r²SCAN run on tetragonal Y2Ni3AuGe4 (P-4m2) finished: NN Ni–Ge separation = 2.30 angstrom, NN Au–Ge separation = 2.52 angstrom, NN Y–Ge separation = 3.10 angstrom